DFT results

Q: What does PBEsol ΔSCF on r2SCAN+rVV10 geometries give for a Zn atom (in C2H5Zn; bonded to C, and to 2 O of the surface) of the adsorbed product of the step ZnEt2 → ZnEt* + Et* on clean rutile TiO2(110) surface (surface concentration Γ = 0.87 nm⁻²) (remark: not checked against measurements; the product may have lower forms)?
A: The core-level Zn 2p3/2 binding-energy shift (relative to Zn bonded to 2 C in gaseous ZnEt2) is -0.77 eV.

Task: estimate the HSE06 hybrid DFT result for substitutional Ti on the Ga site in zinc blende GaP [F-43m, no. 216] (total magnetization (μB): 0 for q = +1, 1 for q = 0) (remark: such values missed their lab check).
Answer: emission width at 0 K (electron capture at charge +1) 0.17 eV and emission width at 0 K (hole capture at charge 0) 0.16 eV

Q: What does r2SCAN+rVV10 give for Ru_3 on β-Si3N4(10-10) (4.5 NH2 nm⁻² and 4.5 NH nm⁻²) (remark: this method missed its lab check; reactions weren't searched for, so a lower one may exist)?
A: The energy of a form that breaks surface bonds, relative to the lowest intact form is -1.20 eV.

Q: What does ωB97M-V//r2SCAN+rVV10 give for the reaction Hf(OH)3* + Cl* + H2O(g) → Hf(OH)4* + HCl(g) at a top Hf atom (originally bonded to 4 O and 3 Cl) on chlorinated monoclinic HfO2(-111) surface at a Cl coverage of 9.2 nm⁻² (in-plane supercell area: 1.31 nm2) (remark: not checked against measurements; a state may be metastable; includes the strain of a crowded layer; may include a rearrangement of the surface)?
A: The reaction energy of the ligand's uptake is 0.04 eV.